Computed values

Formula & Case & Functional & Remark & Result & lab value \\
\hline
N in place of Ge or Si at the interface of NiSi0.5Ge0.5(010) on Si0.5Ge0.5(001) & 1.62×10¹⁴ per cm² & r²SCAN & another sort of site lies lower; a lone dopant may differ; an idealized interface; this method failed its lab check & ΔE_seg (Si0.5Ge0.5 bulk → interface) -1.71 eV; ΔE_seg (NiSi0.5Ge0.5 bulk → interface) -2.57 eV; ΔE for solute transfer (bulk Si0.5Ge0.5 → bulk NiSi0.5Ge0.5) 0.86 eV; change in n-type Schottky barrier height (doped − undoped) -0.04 eV & - \\
Si0.28125Ge0.71875/Si0.5625Ge0.4375 grown on Si(001) & - & HSE06 + SOC & - & electron barrier from Si0.28125Ge0.71875 into Si0.5625Ge0.4375 -0.112 eV; hole barrier from Si0.28125Ge0.71875 into Si0.5625Ge0.4375 0.298 eV; theoretical bandgap of Si0.28125Ge0.71875 0.630 eV; theoretical bandgap of Si0.5625Ge0.4375 0.816 eV & - \\
Rh2Sn/3C-SiC(110) interface & - & r2SCAN with HSE06 band edges & this method failed its lab check & electron barrier height 0.79 eV; hole barrier height 1.43 eV & - \\
2D heterostructure Mo0.5W0.5Se2/GaS & - & r2SCAN+rVV10 with HSE06 band edges & - & electron barrier from GaS into Mo0.5W0.5Se2 -0.163 eV & - \\
SiGe channel with an a-Si0.8Sr0.2O1.8 dielectric & - & r2SCAN with hybrid band edges & a learned potential made the glass; this method failed its lab check & electron barrier from SiGe into Si0.8Sr0.2O1.8 3.106 eV; hole barrier from SiGe into Si0.8Sr0.2O1.8 4.207 eV & - \\
substitutional Co on the Ti site at the C49-TiSi2(131)/Si(111) interface & 1.3·10¹⁴ at./cm² & r²SCAN & another sort of site lies lower; a nearly equal site gives another shift; an idealized interface; this method failed its lab check & Schottky barrier height for electrons 0.57 eV; p-type Schottky barrier height 0.21 eV & - \\
F-43m AlSb(100) on F-43m GaSb(100), fit 2 & - & r2SCAN+rVV10 with HSE06 band edges & this method missed its lab check & electron barrier from GaSb into AlSb 0.44 eV & the interface of GaSb with AlSb: conduction band offset 0.487 eV (AlSb's edge is the higher, 300 K) \\
InAs(100) (F-43m) with a CdS(100) (F-43m) overlayer, coincidence cell 4 & - & HSE06 & this method missed its lab check & electron barrier from InAs into CdS 0.77 eV & - \\
P-43m Cu3NbSe4(100) on Pm-3m SrTiO3(100) & - & r2SCAN+rVV10 with HSE06 band edges & - & hole barrier from Cu3NbSe4 into SrTiO3 1.22 eV; electron barrier from SrTiO3 into Cu3NbSe4 0.03 eV & - \\
C_P substitutional defect at the interface between Au(001) and InP(001) & 1.43·10¹⁴ at./cm² & r²SCAN & a lone dopant may differ; an idealized interface; this method failed its lab check on Si and Ge & Schottky barrier height for electrons 0.58 eV; p-type Schottky barrier height 0.45 eV & - \\
Hg0.125Zn0.625Cd0.25S/ZnSe grown on Cd0.0625Mg0.9375S(001) & - & HSE06 + SOC & - & electron barrier from Hg0.125Zn0.625Cd0.25S into ZnSe 0.440 eV; hole barrier from Hg0.125Zn0.625Cd0.25S into ZnSe -0.435 eV; theoretical bandgap of Hg0.125Zn0.625Cd0.25S 2.301 eV; theoretical bandgap of ZnSe 2.307 eV & - \\
NbH2/GaN(10-10) interface & - & r2SCAN with HSE06 band edges & this method failed its lab check & electron barrier height 0.18 eV; hole barrier height 2.97 eV & - \\